[r2SCAN] tetragonal Fe2Pt9Au (space group P4/mmm), Al-for-Pt substitution (site 3 of 4), 1 out of 36: substitution energy = -1.9 eV
[r2SCAN] MgBiO3 (space group R3), Sc substituting for Mg (site 2 of 2), 1 in 8: substitution energy = -2.5 eV
[PET-OMat-S (machine-learned potential)] trigonal ordered ZnSe0.375Te0.625 (space group P3m1), P-for-Te substitution (site 5 of 5), 1 out of 15: substitution energy = 0.7 eV
[r2SCAN+rVV10] monoclinic ordered In0.2Ga0.2Al0.6N (space group Cm), Si-for-Al substitution (site 2 of 3), 1 out of 9: substitution energy = 2.1 eV
[r2SCAN] monoclinic Ta5Nb2MoC8 (space group C2/m), Sc-for-Ta substitution (site 1 of 4), 1 out of 10 (remark: doubtful): substitution energy = -1.1 eV
[HSE06+D3(BJ)] WVS2Se2 (space group P1), As substituting for S (site 4 of 4), 1 in 8 (remark: doubtful: the cell isn't fully relaxed): substitution energy = 2.0 eV
[r2SCAN] hexagonal Ba3ZrRu2O9 (space group P63/mmc), W-for-Ru substitution, 1 out of 4 (remark: doubtful): substitution energy = -4.5 eV
[r2SCAN+D3(BJ)-ATM] Mg3CdS4 (space group P-43m), Tl substituting for Cd, 1 in 8: substitution energy = 1.9 eV
[HSE06] monoclinic ordered K1.5Na0.5ZnSn (space group Pm), Sr-for-K substitution (site 3 of 3), 1 out of 12: substitution energy = -0.3 eV
[optB88-vdW] rhombohedral Mg3Rh3Ge (space group R-3m), In-for-Mg substitution, 1 out of 12 (remark: doubtful: it includes the strain energy of another functional's geometry): substitution energy = 0.4 eV
[PBEsol] orthorhombic ordered Hf0.5Zr1.5N (space group Amm2), C-for-N substitution (next to 1 Hf and 5 Zr), 1 out of 8: substitution energy = 2.1 eV
[PBEsol] trigonal ordered Ta0.75Nb1.25C (space group P3m1), W-for-Ta substitution (site 1 of 3), 1 out of 12: substitution energy = 0.7 eV
[PET-OMat-S (machine-learned potential)] orthorhombic AuAg5Zn6 (space group Cmmm), Ga-for-Zn substitution (next to 6 Ag and 2 Au), 1 out of 18: substitution energy = 0.1 eV
[r2SCAN+rVV10] wolframite-type MgWO4 (space group P2/c), Lu substituting for W, 1 in 8: substitution energy = 4.2 eV
[HSE06] BaMnGa3 (space group P4/mmm), Al substituting for Ga, 1 in 18 (remark: doubtful: it includes the strain energy of another functional's geometry): substitution energy = 0.3 eV
[optB88-vdW] orthorhombic MgGeN2 (space group Pna21), P substituting for N (site 2 of 2), 1 in 16 (remark: doubtful: it includes the strain energy of another functional's geometry): substitution energy = 2.1 eV